| compound | space group | system | functional | remark | result |
|---|---|---|---|---|---|
| LiTaOsSi | F-43m | - | HSE06 | - | theoretical VBM–CBM gap 1.0 eV |
| ScVCoB6 (311) surface | Pbam | no spin | r2SCAN | - | work function Φ 4.5 eV |
| KMg2ScS4 | P-3m1 | (0001) surface | r2SCAN | - | E_surf 0.6 J m⁻² |
| Ba9Zr8SnO27 | P-31m | - | r2SCAN | without LO-TO splitting | highest-frequency Γ mode without LO–TO splitting 780 cm-1 |
| monoclinic CuO | C2/c | - | Meep, on r2SCAN+U with the gap of HSE06 | - | extinction ratio of the wire grid at 248 nm 20.6 dB; wire-grid transmittance T at λ = 248 nm 52 % |
| Y2O2Te | P-3m1 | temperature: 300 | Boltzmann equation in r2SCAN | - | r²SCAN-calculated mean κ_ph at room temperature 10.6 W m-1 K-1; lowest principal lattice thermal conductivity at room temperature from the phonon Boltzmann equation with r2SCAN force constants 9.90 W m-1 K-1; ratio of maximum to minimum directional lattice thermal conductivity at room temperature from the Boltzmann transport equation with the r2SCAN functional 1.10; mean ratio of phonon line width to phonon frequency at room temperature (DFT-BTE, r2SCAN) 1.70 %; wave-like tunneling fraction of the lattice thermal conductivity at room temperature from the Boltzmann transport equation with r2SCAN 1.00 % |
| GeAs2Se3 | P4_12_12 | - | r2SCAN+rVV10 | - | V/N 28 Å3/atom |
| Pd5Au2O8 | P21/c | (010) surface | PBEsol | - | E_surf 1.1 J m⁻² |
| ZrMoGeC | P-6m2 | - | PBEsol | - | net spin moment 0.0 μB per atom |
| Cs2RuOs(CN)6 | Fm-3m | - | r2SCAN+rVV10 | - | V/N 17 Å3/atom |
| CsKIn2Sb8 | P2 | temperature: 600, bands: hse06, carriers: electrons, doping: 19 | AMSET without the carriers' screening of phonons (r2SCAN's bands fitted to HSE06's, with spin-orbit coupling) | - | electron mobility at 600 K (AMSET) 21 cm² V⁻¹ s⁻¹; AMSET electron mobility along the second-best axis at 600 K 19 cm² V⁻¹ s⁻¹; POP share of the total electron scattering rate at 600 K (pure crystal) 87 %; intrinsic electron–polar-phonon scattering rate at 600 K 96.7 per ps; μ_e (n = 10¹⁹ cm⁻³, 600 K, AMSET) 18 cm² V⁻¹ s⁻¹; electron conductivity σ_n at 600 K (10¹⁹ electrons/cm³, AMSET) 29 S/cm |
| Zr8Ta3SbO26 | C2 | - | HSE06 | - | theoretical VBM–CBM gap 4.3 eV |